Q: What does RPBE//rev-vdW-DF2 give for CH3I adsorbed on Co/Si-terminated CoSi(100) (remark: the same calculation in rev-vdW-DF2 missed its lab check on binding energies)?
A: The harmonic-oscillator adsorption free energy at 10 Pa, 200 °C is 0.77 eV, the harmonic-oscillator adsorption free energy at 10 Pa, 300 °C is 0.99 eV and the harmonic-oscillator adsorption free energy at 10 Pa, 400 °C is 1.21 eV.

Task: estimate the r²SCAN+rVV10//rev-vdW-DF2 result for cyclo[C(CH2CH3)CH2CH2CHCHCH] adsorbed on Mo(111) (remark: the same calculation in rev-vdW-DF2 missed its lab check on binding energies).
Answer: harmonic-oscillator adsorption free energy at 10 Pa, 200 °C -1.55 eV, harmonic-oscillator adsorption free energy at 10 Pa, 300 °C -1.25 eV and harmonic-oscillator adsorption free energy at 10 Pa, 400 °C -0.96 eV